Calculated properties

Calculations on the (131) surface of Sc2W5B7 (Cmcm) with DFT-r2SCAN yield a vacuum work function of 4.44 eV.

Calculations on the (01-14) surface plane of Cd2Hf2N (P-3m1) with DFT (LDA) yield a vacuum work function of 4.21 eV.

With r2SCAN+rVV10, we obtain for the (101) surface of Ag2Te2Se (R-3m) a vacuum work function of 4.84 eV.

Calculations on the (1 0 -1) surface plane of PdRbCsGe2 (P-1) with r2SCAN+rVV10 yield a vacuum work function of 2.19 eV.